Simulation summary

Li2ScTaS4 (space group P2/m), -3% uniaxial strain along [010] / DFT (PBE) / longest distance from Li to its first shell of neighbours 2.652 Å / mean transverse strain 0.631 %
Na₃Li₃CdBr₈ (space group C2/m), (100) in-plane biaxial strain of +1.5% / DFT (PBEsol) / longest distance from Li to its first shell of neighbours 2.894 Å / strain normal to the (100) plane -1.012 %
RbLiTa₂O₆ (space group Pmm2) / DFT (PBEsol) / longest distance from Li to its first shell of neighbours 2.085 Å
Li₂CuTeS₃I (space group Cm), (010) in-plane biaxial strain of +2%, no out-of-plane cell relaxation / DFT (PBE) (remark: doubtful) / longest distance from Li to its first shell of neighbours 2.673 Å
LiSb₃O₈ (space group P2₁/c), under 3 GPa / DFT (PBEsol) / longest distance from Li to its first shell of neighbours 2.117 Å / change in volume -2.001 %